- LaBS3 (space group Pna21, no. 33): r2SCAN EFG tensor eigenvalue V_zz for La 7.49 ×10²¹ V/m², EFG asymmetry (La) 0.62, absolute value of the nuclear quadrupole coupling constant of lanthanum 37.3 MHz, highest nuclear quadrupole resonance frequency of lanthanum 7.67 MHz, EFG tensor eigenvalue V_zz for B 2.48 ×10²¹ V/m², EFG asymmetry (B) 0.10